DFT results

1. an isolated pair of neutral Ba and Bi atoms, lowest electronic state found, relative to the separate atoms: scalar-relativistic r2SCAN (remark: not checked against measurements) E_int at R = 0.9 Å 625.6 eV, E_int at R = 1 Å 402.9 eV, E_int at R = 1.1 Å 265.7 eV
2. rutile TiO2 supercell (8 formula units) with 1 Si substituting for Ti, film of Cm symmetry, (110) orientation, epitaxially clamped to MoO2: r2SCAN+rVV10 (remark: not checked against measurements; for one orientation of the dopants) effective number of nearest neighbors around Si 5, largest silicon shift from the ideal position 0.35 Å, largest oxygen shift from the ideal position 0.17 Å
3. the gas-phase reaction Hf(NMe2)(OiPr)3 → Hf(OiPr)3 + NMe2: ωB97M-V//PBE0-D3(BJ) (remark: not checked against measurements) DH_298 (bond dissociation enthalpy) 379.7 kJ mol⁻¹, ΔG_rxn at 298 K and 1 bar 319 kJ mol⁻¹, ΔG_rxn at 500 K and 1 bar 276 kJ mol⁻¹, ΔG_rxn at 700 K and 1 bar 234 kJ mol⁻¹
4. hexagonal Ru(0001) surface [P63/mmc], without surface reconstruction: LDA on rescaled PBEsol geometries (remark: not checked against measurements) workfunction 5.37 eV; vs experimental value: Ru (hcp, P63/mmc): work function = 5.4 eV (single crystal, (0001) face)
5. cubic GaPd2Sc [Fm-3m], DFT-r2SCAN optimised crystal structure: hybrid DFT (HSE06) (remark: the lattice has imaginary phonons at 295 K in one or more functionals) specific Sharvin conductance, (001) plane 0.731 ×10¹⁵ S/m², specific Sharvin conductance, (110) plane 0.799 ×10¹⁵ S/m², specific Sharvin conductance, (111) plane 0.851 ×10¹⁵ S/m²
6. near-interface Si vacancy in SiO2/Si0.75Ge0.25(110) with the Si0.75Ge0.25 strained to match Si, 4.5 Å into the Si0.75Ge0.25 from interface 2, at a site bonded to 1 Ge + 3 Si, Fermi level at the VBM of Si0.75Ge0.25, against Si: HISS (remark: one site in one model; a broken-symmetry spin state; not checked against measurements) ΔHf (q = 0) 3.96 eV
7. the Σ77 (645)[11-2] symmetric tilt grain boundary in bcc Mo: DFT (r2SCAN) largest interstitial void radius, measured to the nearest nucleus 2.18 Å
8. an O vacancy in amorphous InGaZnO4, mean over 3 sites with 1 In + 2 Ga + 1 Zn around the O site: hybrid DFT (HSE06) (remark: a learned potential made the glass; not checked against measurements) lowest one-hop vacancy diffusion barrier, q = +2 0.68 eV
9. hydroxylated m-ZrO2(-111) with 4.5 bridging OH/nm², bis(dimethylamino)dimethylsilane adsorbed, A = 1.33 nm² per cell: r2SCAN+rVV10 (remark: includes a rearrangement of the surface) adsorption-induced change in cell dipole moment, positive with the positive end outward 0.47 e Å, zero-point correction to the adsorption energy, ΔE_ZPE 0.13 eV, harmonic adsorption entropy at 250 °C and 1 bar -247 J/(mol K)
10. rock salt Al0.75Sc0.25N with Ca on 2.08% of the cation sites and Zr on 2.08% of the cation sites, stress-free, one quasi-random Al34Sc12ZrCaN48 cell: HSE06 on r2SCAN+rVV10 geometries (remark: the same calculation in r2SCAN+rVV10 missed its lab check) total energy difference with respect to the wurtzite phase 170.8 meV per formula unit
11. LuNiSn4 [Cmmm], r2SCAN structure, axes a < c < b: LAK + Boltzmann transport with a constant mean free path (remark: the same calculation in r2SCAN missed its lab check; a component's sign depends on the scattering that is assumed; so anisotropic that a polycrystal's value can lie far from the mean) low-field ordinary Hall constant at 295 K for a field applied along the a direction (positive if hole-like) 4.16 ×10⁻¹⁰ m³/C, ordinary RH (B ∥ b, B → 0, 295 K) 0.524 ×10⁻¹⁰ m³/C, low-field ordinary RH (295 K, H ∥ c) 6.67 ×10⁻¹⁰ m³/C, directional mean of the ordinary Hall coefficient for ωcτ ≪ 1 at 295 K (RH < 0 for electrons) 3.79 ×10⁻¹⁰ m³/C
12. zircon (ZrSiO4), substitutional N impurity at the O site (N_{O}), q = -1: DFT (r2SCAN) atoms-in-molecules (AIM) charge of one silicon atom 1.7 Å from the defect's center 3.14 e, atoms-in-molecules (AIM) charge of one zirconium atom 2.0 Å from the defect's center 2.67 e, atoms-in-molecules (AIM) charge of one zirconium atom 2.2 Å from the defect's center 2.69 e, O Bader charge averaged over 2 atoms located 2.5 Å from the center of the defect -1.48 e, O Bader charge averaged over 2 atoms located 2.8 Å from the center of the defect -1.48 e, O Bader charge averaged over 4 atoms located 2.9 Å from the center of the defect -1.49 e
13. OH-terminated amorphous Al2O3 (7.2 OH nm⁻²), reaction O-H* + MoOCl4 → O-MoOCl3* + HCl at a full inhibitor layer of butylphosphonic acid (bound by BuPO3H2 + OH* → PC4H10O3* + H2O; 5.4 per nm²), less one molecule per cell,, supercell area 1.11 nm², p_gas = 10 Pa: transition-state theory on rev-vdW-DF2//r2SCAN+rVV10 (remark: not checked against measurements; from a constrained structure, not a true saddle; one patch of a glass that a learned potential made; the reference layer relaxed to a lower form; the slab has a lower form; the true top may be higher; with estimated vibrations) log10 of the surface reaction rate constant relative to the adsorbed state, k in s⁻¹, T = 400 °C -2.0
14. OH/H-terminated Si(100)-(2×1) (one of each per dimer, all OH on the same side of the dimer row), band of the Si-O stretch of OH bonded to Si (4 modes per cell), in-plane cell area of 1.2 nm²: r2SCAN+rVV10 harmonic freq. (intensity-weighted avg.) 829 cm⁻¹, vibrational wavenumber in the harmonic approximation with hydrogen exchanged for deuterium 837 cm⁻¹
15. gaseous PH(CF3), name: hydrido(trifluoromethyl)phosphorus: ωB97M-V without VV10//ωB97X-D3(BJ) permanent dipole moment (PDM) 1.77 D
16. ZrO2, tetragonal, S.G. P42/nmc, 6.25% of cation sites occupied by Ce, εxx = εyy = +3% referred to the polar phase's (111) plane, this phase's own lowest-energy orientation, one SQS realization, Zr30Ce2O64: DFT (PBEsol) (remark: not checked against measurements; the tetragonal cell is distorted, and is tetragonal only on average) direction-averaged optical permittivity 5.66